Calculations on CoFe2Mn [Cmmm] with SCAN yield a near-Fermi-level density of states (DOS, window half-width ≈ 0.2 eV) of 0.636 states/eV per atom, a mean carrier speed at the Fermi energy of 4.246 10⁵ m/s, a spin polarization P close to the Fermi level of -1.05 % and a maximum local spin moment of 2.588 μ_B.